MnPt3O8, nanosheet / HSE06 hybrid DFT / CBM depth below vacuum: 5.7 eV